When a 2D slab of PdTaNbSe6 in Cm, no. 8 (2-layer-thick film) is calculated with rVV10, the electronic density of states near the Fermi level (within about 0.2 eV) is 0.189 states/eV per atom.
We ran LDA on a 2D slab of ReSTe in P6_3mc, no. 186 (4-layer-thick film) and found that its electronic density of states near the Fermi level (within about 0.2 eV) is 0.790 states/eV per atom.
We ran GGA-PBE on the (11-20) surface of VN in P63mc (7.4 Å film) and found that its electronic density of states near the Fermi level (within about 0.2 eV) is 0.687 states/eV per atom.
We ran r2SCAN+rVV10 on CoMoS2Se2 in Cm, no. 8 and found that its electronic density of states near the Fermi level (within about 0.2 eV) is 0.682 states/eV per atom.
When TiPdAlAs in Pmn2_1, no. 31 is calculated with LDA, the electronic density of states near the Fermi level (within about 0.2 eV) is 0.648 states/eV per atom.
When the (100) surface of tetragonal BaFe2As2 in I4/mmm (7.8 Å film) is calculated with GGA-PBEsol (remark: doubtful), the electronic density of states near the Fermi level (within about 0.2 eV) is 1.031 states/eV per atom.
When the (001) surface of WIrO4 in P21/c (5.2 Å film) is calculated with GGA-PBE, the electronic density of states near the Fermi level (within about 0.2 eV) is 0.576 states/eV per atom.
When α-molybdenum disilicide is calculated with r²SCAN, the electronic density of states near the Fermi level (within about 0.2 eV) is 0.071 states/eV per atom.
When a (100) slab of TaZrCu in I4mm, no. 107 (8.6 Å slab) is calculated with r2SCAN+SOC, the electronic density of states near the Fermi level (within about 0.2 eV) is 0.931 states/eV per atom.
When VPtSi in F-43m, no. 216 is calculated with revPBE, the electronic density of states near the Fermi level (within about 0.2 eV) is 0.764 states/eV per atom, the spin polarization around the Fermi energy is 97.85 % and the maximum atom-resolved spin moment is 0.992 μB.
We ran RPBE on a (010) slab of Pt4InSb in C2/m, no. 12 (4.0 Å slab) and found that its electronic density of states near the Fermi level (within about 0.2 eV) is 0.516 states/eV per atom.
We ran GGA-PBE on Ti2CN in P4/mmm and found that its electronic density of states near the Fermi level (within about 0.2 eV) is 0.309 states/eV per atom and its avg. Fermi velocity vF is 6.089 10⁵ m/s.